(111)-oriented Li2CuGa4 surface [P4/mmm]; DFT (r2SCAN); surface energy γ: 0.70 J m⁻²
SrPdSe [Cmcm]; DFT (r2SCAN); ρ: 6.16 g/cm3; formation energy ΔEcp relative to the most competing phases: 252 meV/atom; cohesive energy: 4.14 eV atom⁻¹
Ca2BiRu2O7 [Cmc21], (100) surface; r2SCAN+rVV10; work function Φ: 2.65 eV
Pd4GaAl3 [R3]; DFT (r2SCAN); volume per atom: 14.4 Å³ per atom
Y15Ga3TeS11 [P1]; RPBE (remark: −0.32 eV and −0.55 eV on other faces); RPBE-calculated nitrogen adsorption energy ΔE_N*: -0.33 eV
Mn5CdSb3 [P4/nmm]; DFT (r2SCAN) (remark: the magnetic order is undecided); maximum local magnetic moment: 4.29 μB; Js: 0.14 T; abs(P(EF)): 12 %; energy of the lowest non-ferromagnetic order relative to the ferromagnetic state: -92 meV per magnetic atom
(001)-oriented ordered Sc2Se0.5S2.5 surface [C2/m]; DFT (r2SCAN) (remark: may be polar); surface energy γ: 0.96 J m⁻²
Ta2C [P63mc], (10-10) surface; DFT (PBEsol); work function Φ: 4.42 eV
TaSeBr [R3m]; vdW-DF-cx; ρ: 8.16 g/cm3; formation energy ΔEcp relative to the most competing phases: 21 meV/atom
Sr2SbAs3O12 [P63/mcm]; hybrid DFT (HSE06); computed E_gap: 5.21 eV
NaMg2Zr3 [P-6m2]; r2SCAN+rVV10; enthalpy of formation: 0.09 eV atom⁻¹
Hf2Os3Al2 [I4/mmm]; DFT (r2SCAN); bulk modulus B0: 226 GPa